First-principles data

crystal; space group; case; functional; remark; result
bixbyite In2O3; Ia-3; Mg on In's site next to Zr on In's site, charge 0, on the In site with 6 O at 2.18 Å and the In site with 6 O at 2.13 to 2.23 Å, atom: Mg with 6 O at 2.11 to 2.23 Å, part of the defect; r2SCAN meta-GGA; -; Bader charge of Mg (ground state) 1.70 e
MgO; Fm-3m; Ga on Mg's site next to Na on Mg's site, charge 0; r2SCAN meta-GGA; -; Bader charge of Mg (one atom 4.4 Å from the defect's centre) 1.67 e
Mg_i in amorphous Cu₅₀Zr₅₀; -; initially placed in the largest voids and relaxed, averaged over sites; r2SCAN meta-GGA; a learned potential made the glass; "Bader charge of Mg (at the easiest hop's saddle) 1.41 e; Bader volume of Mg (at the easiest hop's saddle) 6.5 Å³; magnetic moment of Mg (at the easiest hop's saddle) 0 μB; distance from Mg to its nearest atom (at the easiest hop's saddle) 2.44 Å"
N1 V2; P-31m; one excess Mg atom, in a V site, the original V pushed off it; r2SCAN meta-GGA; -; "Bader charge of Mg 1.64 e; magnetic moment of Mg 0 μB; relaxation volume 16.3 Å³; shortest Mg-N distance 2.06 Å"